* Mo3Si (Pm-3n, No. 223), Cr3Si prototype, [100] tensile loading, all other stresses zero: r2SCAN Young's modulus (at small strain) 426 GPa